Computed values

PBEsol on HSE06 geometries gives a La–N defect pair (La_Zr–N_O) in zirconium orthosilicate in No. 141 (charge +1, spin 1/2, about C1 symmetry, nucleus: La with 7 O at 2.29 to 2.47 Å and 1 N at 2.64 Å, part of the defect, 2.64 Å from the atom with the most spin) (remark: a lower, rearranged state exists; the isotropic part lacks core polarization) an isotropic HFCC for lanthanum-139 of 22.9 MHz and an anisotropic ¹³⁹La hyperfine coupling constant b (A∥ = a + 2b) of 28.4 MHz.
PBEsol on HSE06 geometries gives La-site Y in A-lanthanum(III) oxide (charge -1, spin 1/2, about Cs symmetry, nucleus: La with 7 O at 2.30 to 2.76 Å, 6.74 Å from the atom with the most spin) (remark: hardly checked against measurements for such a metal; the defect's images may have set the spin's place; the orbital term is left out, and may be large; the isotropic part lacks core polarization) an isotropic HFCC for lanthanum-139 of 17.2 MHz and an anisotropic ¹³⁹La hyperfine coupling constant b (A∥ = a + 2b) of 0.28 MHz.